* LiAg2NbSe3S (space group Cm): DFT (PBEsol) mean high-frequency relative permittivity 4.982, isotropically averaged refractive index n(λ → ∞) 2.232
* NaLiMgSe2 (space group P3m1, No. 156), in the NaLiMgS2 lattice: ωB97X computed minimum direct band gap 8.354 eV
* NiPd3Co4 (space group C222, No. 21): optPBE-vdW magnetic moment per atom 1.1 μ_B/atom
* ordered Cd0.25Zn0.75S0.75Se0.25 (space group R3m, No. 160), shear strain of +1.5% between the [0001] and [11-20] directions: PET-MAD-S 1.6 (machine-learned potential) (remark: without LO-TO splitting) highest-frequency Γ mode without LO–TO splitting 331 1/cm
* Y2Se3 (space group R-3m, No. 166), in the Sc2Se3 lattice: optPBE-vdW computed energy band gap 1.3 eV
* InGaP2 (space group P3m1), at 0.5 GPa: GFN1-xTB (tight binding) atomic volume 24 Å³/atom
* AgScSnO4 (space group I-4, No. 82): HSE06 hybrid DFT computed minimum direct band gap 3.244 eV
* tetragonal perovskite SrHfO3, (110)-plane biaxial strain: -1.5%: DFT (PBEsol) atomic volume 13 Å³/atom
* ordered Mo0.4W0.6N (space group P-6m2, No. 187): DFT (PBEsol) E_form -0.4 eV per atom
* ZrTiC (space group P-62m, No. 189): WC density of electronic states g(E) within roughly 0.2 eV on either side of the Fermi level 0.674 states/eV per atom
* Ba3SrN4I2 (space group P1): r²SCAN+rVV10 density of electronic states g(E) within roughly 0.2 eV on either side of the Fermi level 0.456 states/eV per atom
* MgTiNiCu (space group F-43m, No. 216): DFT (PBEsol) Debye temperature from elastic constants 417.4 K
* CdRh2Al (space group Fm-3m, No. 225): PET-OMAD-S (machine-learned potential) polycrystalline longitudinal sound velocity 5.264 km/s, polycrystalline transverse sound velocity 2.630 km/s, Debye temperature from elastic constants 359.4 K
* Mg2Sc6CO (space group Fm-3m, No. 225): DFT (PBEsol) (remark: doubtful) electron-phonon coupling constant λ 0.394, mean free path of electrons at room temperature 4.276 nm
* ordered TiAgCuIn0.5Al0.5 (space group P-4m2, No. 115): HSE06 hybrid DFT atomic volume 16 Å³/atom
* BaMg2O3 (space group Immm), -2.25% biaxial strain in the (010) plane: HSE06 hybrid DFT computed energy band gap 4.7 eV